Computed values

DD-r2SCAN + one-dimensional multiphonon theory with HSE06 coupling gives the manganese–vacancy complex (Mn$_\text{Ga}$–V$_\text{N}$) in GaN (total magnetic moment 4 μB for q = +1 and 5 μB for q = 0, metastable configuration at q = +1) (remark: from an extrapolated curve; such values missed their lab check badly, and real capture can be far faster) a direct MPE hole capture cross section at 300 K (initial charge 0) of 1.3e-17 cm².

HISS + one-dimensional multiphonon theory with HSE06 coupling gives a substitutional nickel impurity at the tin site in tetragonal rutile SnO$_2$ (total spin moment of 3 μB in the -1 charge state and 2 μB in the -2 charge state) (remark: the spin is unsure; other routes probably dominate; such values missed their lab check badly, and real capture can be far faster) an electron capture cross section by direct multiphonon emission at 300 K for the defect in charge state -1 of 6.2e-23 cm² and a direct MPE hole capture cross section at 300 K (initial charge -2) of 1.3e-18 cm².

r2SCAN + one-dimensional multiphonon theory with HSE06 coupling predicts that the scandium–vacancy complex (Sc$_\text{Hf}$–V$_\text{O}$) in monoclinic HfO$_2$ (on O bonded to 4 Hf at 2.20 Å on average, magnetization 1 μB per cell at charge 0 and 0 μB per cell at charge -1, not the lowest-energy form at charge 0) (remark: such values missed their lab check badly, and real capture can be far faster) has an electron capture cross section by direct multiphonon emission at 300 K for the defect in charge state 0 of 1.8e-15 cm².